Simulation summary

r2SCAN gives Ba3MoOSe4 [No. 62] a calculated density of 5.24 g cm⁻³, a ΔE vs. competing phases of 162 meV/atom and a cohesive energy E_c of 4.66 eV per atom.
r2SCAN predicts that GeSi2O2 [No. 1] has a calculated density of 3.12 g cm⁻³, a ΔE vs. competing phases of 58 meV/atom and a cohesive energy E_c of 5.53 eV per atom.
r2SCAN+U+rVV10 gives CoSnF7 [No. 148] a calculated density of 4.59 g cm⁻³.
r2SCAN gives Nb2InSn [Imm2] a calculated density of 8.49 g cm⁻³, a ΔE vs. competing phases of 103 meV/atom, a cohesive energy E_c of 4.70 eV per atom and a D(E_F) of 0.52 per eV per atom.